LC-ωPBE-D3(BJ)/SMD//B3LYP-D4 run on the aqueous cleavage of the Si-C bond of Si(OH)3-CH2F (a cluster model of a low-k film, as made or after a plasma) by water, 3 further explicit waters, in pure water, associative path (remark: this method missed its lab check) finished: free energy of activation ΔG_act (25 °C, max. rise from reactants or any prior minimum) = 188.8 kJ/mol, per-bond log10 TST rate (rate in s⁻¹) in water alone at T = 25 °C = -20.3
ωB97M-V/C-PCM//B3LYP-D4 run on cleavage of the Ge-H bond of GeH(SiH3)2-H (a cluster model of SiGe) by HF with H3O⁺ in aqueous solution, 3 further explicit waters, etchant at 1 mol/L, its parts already together, direct path with no adduct (remark: this method missed its lab check; ωB97M-V's barriers for Ge and SiGe are far above those from measured etch rates) finished: free energy of activation ΔG_act (25 °C, max. rise from reactants or any prior minimum) = 143.9 kJ/mol, log10 of the pseudo-first-order Eyring rate constant per bond in s⁻¹ at 25 °C and 1 mol/L preassociated etchant = -12.4
r²SCAN-D4/SMD//B3LYP-D4 run on silicon nitride wet-etch step in which aqueous HF with H3PO4 breaks the Si-N bond of the model cluster Si(NH2)2(OH)-NH2, 3 further explicit waters, etchant at 1 mol/L, its parts already together, an alternative to the lowest path found, associative path (remark: this method missed its lab check; ωB97M-V's Si-N barriers are far below those from measured etch rates) finished: free energy of activation ΔG_act (25 °C, max. rise from reactants or any prior minimum) = 41.9 kJ/mol
LC-ωPBE-D3(BJ)/SMD//B3LYP-D4 run on HF attack on a Hf(OH)3-OHf(OH)3 cluster representing HfO2 with Hf–O bond rupture in aqueous medium, 6 further explicit waters, etchant at 1 mol/L, a path on which the metal first binds the new group (remark: this method missed its lab check; the metal has fewer neighbors than in many solids, so may react far more easily than its film; the metal may hold too few waters; ωB97M-V's barriers on metals are below measured ones; forms with a further bridge, which can be much lower, were left out) finished: free energy of activation ΔG_act (25 °C, max. rise from reactants or any prior minimum) = 55.3 kJ/mol, log10 of the Eyring rate constant per bond (s⁻¹) at 25 °C and 1 M etchant = 3.1